Calculated properties

gas-phase dissociative ionization e⁻ + AlMe2(NHtBu) → AlMe2⁺ + NHtBu + 2 e⁻ by r2SCAN-D4//ωB97X-D3(BJ) (remark: not checked against measurements) -> thermodynamic threshold energy at 0 K 10.36 eV
N-decorated O vacancy near the interface of amorphous Al₂O₃ on amorphous InGa₃Zn₂O₈, at a depth of 0.4 Å in amorphous Al₂O₃ from interface 2 by r2SCAN (remark: one site in one model; includes a wider rearrangement of the stack; not checked against measurements) -> energy gain on capture of a free N atom (positive if bound) without change of the charge state +1 5.64 eV